TaNbAsO7F [Amm2, #38]
functional: r2SCAN
density: 6.451 g/cm³
mean distance to the nearest neighbour: 1.885 Å
lattice constant a: 3.742 Å
lattice constant b: 6.441 Å
lattice constant c: 10.25 Å
mean distance from the As site to its 6 nearest neighbours: 1.866 Å